Crystal, Case, Functional, Remark, Result
Ca4Zr3O10 member of the Ruddlesden-Popper homologous series, "(001) film at +2% biaxial strain, space group Pc", PBEsol, not checked against measurements; the Ruddlesden-Popper cell can't hold tilts that may lower it, "lowest Γ-point optical phonon frequency (34-atom cell, no LO-TO splitting) 75 cm-1; ω_max(Γ) (optical modes, 34-atom cell, no LO-TO splitting) 732 cm-1"
amorphous Hf2Si2O5N2, "reaction Hf-O + NH3 → Hf-NH2 + H-O of one molecule with one Hf-O bond, at one 2.33 Å bond picked as typical, with the attacked Hf bonded to 5 O and 2 N, and the leaving O to 1 Si and 2 Hf at angles of 87° and 108° to the bond", r2SCAN+rVV10, this method missed its lab check on reaction energies; a learned potential made the glass; other bonds change too; the search is unsure in glasses with a metal; the attacked bond doesn't fully break, "reaction energy ΔE referenced to the isolated molecule and the bare glass, negative if favorable 0.89 eV"
4H-SiC, "fluorine-carbon pair (F_C–C_Si), 4H polytype, charge +2, spin 1/2, on the hexagonal site of Si and the quasi-cubic site of C, about Cs symmetry, nucleus: F with 2 Si at 1.89 Å, part of the defect, 2.7 Å from the atom with the most spin", DD-PBE0 on HSE06 geometries, -, a_iso(¹⁹F) 528 MHz; ¹⁹F dipolar hyperfine coupling T (A∥ = A_iso + 2T) 6.38 MHz; integrated spin magnetization in the atom's Voronoi volume 0.028 electrons
pristine InP(110), "F atom (bonded to P of the surface) of reacted ClF3 (split into Cl (on In and P), 2 × F (on In) and F (on P)), coverage 0.68 × 10¹⁴ cm⁻²", r2SCAN ΔSCF on r2SCAN+rVV10 geometries, not checked against measurements; other products may be lower, "core-level F 1s binding-energy shift relative to F bonded to Cl in gaseous ClF3, a mean over 3 such atoms -1.91 eV; F 1s CLS, initial-state component, relative to F bonded to Cl in ClF3(g), 3-atom mean -0.36 eV; CLS_FS of F 1s with respect to F bonded to Cl in gaseous ClF3, a mean over 3 such atoms -1.55 eV"
rock salt PbSe, silicon substituting for lead (Si_Pb), HSE06, this method missed its lab check, q_max (stable charge states) 2 e; lowest thermodynamically stable charge state 0.00 e
amorphous SiO2 surface model (OH coverage = 4.1 nm⁻²), "band of the Si-O stretch of OH bonded to Hf and Si (one mode per cell) at the reacting site after the step O-H* + O-Hf(OMe)3* → (O)2Hf(OMe)2* + MeOH (earlier: Hf(OMe)4 monomer binds at O-H and loses OMe as MeOH), cell area 1.5 nm²", rev-vdW-DF2, "one small patch, and a learned potential made the glass; the product may have lower forms", mean length of the bonds involved in the stretch 1.692 angstrom
Ga-Zn-O in the amorphous phase (Ga:Zn at. ratio 5:1), "O atom (bonded to 3 Ga; 3.09 Å from the defect) at an O vacancy (charge +2; the missing O was bonded to 3 Ga and 1 Zn; nearest metals Ga at 1.9 Å, Ga at 2.3 Å, Zn at 2.5 Å, Ga at 2.8 Å and Ga at 3.0 Å)", r2SCAN, "not checked against measurements; a learned potential made the glass; includes a lasting rearrangement of the glass; without the cell's charged background, about 0.2 eV higher per unit of positive charge; with the core hole its sign may differ", initial-state O 1s binding energy relative to the average for oxygen in the defect-free film 0.32 eV; defect-induced initial-state shift in the O 1s binding energy of the same atom -0.27 eV
"O/W(110) (2×1), 0.5 ML in threefold hollow sites", "band of the Si-O stretch of O bonded to Si and three W (mixed with the symmetric W-O stretch of O bonded to Si and three W; one mode per cell) at the reacting site after the step SiMe3(NMe2) → SiMe3* + NMe2*, cell area 1.1 nm²", r2SCAN+rVV10, the product may have lower forms, mean length of the bonds involved in the stretch 1.719 angstrom; bond-projected interatomic force constant in Cartesian coordinates 12.6 eV/Å²; weight of the assigned motion in the band 61 %
gas-phase ligand exchange MoO2(acac)2 + SiH2Cl2 → MoO2(acac)Cl + SiH2ClOC(CH3)(CHC(CH3)(O)), acac: acetylacetonate, transition-state theory with Eckart tunneling on ωB97M-V//ωB97X-D3(BJ), "not checked against measurements; part of the path wasn't followed, so the barrier may be higher", log₁₀[k∞(100 °C)/(cm³ molec⁻¹ s⁻¹)] -28.0; log₁₀[k∞(200 °C)/(cm³ molec⁻¹ s⁻¹)] -25.5; log₁₀[k∞(300 °C)/(cm³ molec⁻¹ s⁻¹)] -23.8; log₁₀[k∞(400 °C)/(cm³ molec⁻¹ s⁻¹)] -22.6
Pd atom inserted into amorphous Ir45Ta55, "largest interstitial voids as initial sites, relaxed, arithmetic mean over sites", r2SCAN, not checked against measurements; a learned potential made the glass, "dissolution energy relative to bulk Pd 0.07 eV; solution energy at the saddle point of the lowest-barrier hop, relative to bulk Pd 1.58 eV"
LaAlO3 with an amorphous structure, "one H2 molecule, transition state with closest guest–host pair H···O at 1.53 Å, in one cell's bottleneck centred 1.73 Å from the nearest atom of the glass without the guest", r2SCAN+rVV10, "a learned potential made the glass; bonds of the glass change; for the intact gas, which may also react with the glass; the gas reacts beyond the saddle", highest harmonic frequency of the guest (host atoms fixed) 3350 cm-1; 2nd highest harmonic normal-mode frequency of the gas species with the glass network fixed 1480 cm-1; 3rd highest harmonic frequency of the guest (host atoms fixed) 990 cm-1; 4th highest guest harmonic frequency in the frozen-host approximation 840 cm-1; 5th highest guest harmonic frequency in the frozen-host approximation 650 cm-1
In-Ga-O in the amorphous phase (In:Ga at. ratio 1:5), "Ga atom (bonded to 5 O; 3.27 Å from the defect) at interstitial H (charge -1; as H on metal; nearest metals Ga at 1.6 Å, In at 2.3 Å, Ga at 3.0 Å, In at 3.1 Å and Ga at 3.2 Å)", r2SCAN, "not checked against measurements; a learned potential made the glass; usually not the lowest form at this charge; without the cell's charged background, about 0.2 eV higher per unit of positive charge; with the core hole its sign may differ", initial-state Ga 1s binding energy relative to the average for gallium in the defect-free film -0.39 eV; defect-induced initial-state shift in the Ga 1s binding energy of the same atom 0.10 eV